HSE06 on r²SCAN geometries predicts that heavily doped InGaZnO<sub>4</sub> (R3m) in which 3.1×10²¹ tantalum atoms per cm³ replace 25% of the indium atoms (Ga and Zn ordered into separate layers, periodic impurities in the neutral charge state, lattice vectors from r2SCAN before doping, SOC off) (remark: not checked against measurements) has a mean energy of the second-lowest minority-spin Ta d level in the conduction band (above the valence band edge) of 6.19 eV, a bottom of the second-lowest minority-spin Ta d level in the conduction band (above the valence band edge) of 5.89 eV, a top of the second-lowest minority-spin Ta d level in the conduction band (above the valence band edge) of 6.56 eV, a filling of the second-lowest minority-spin Ta d level in the conduction band of 0.0 % and a share on Ta of the second-lowest minority-spin Ta d level in the conduction band of 54 %.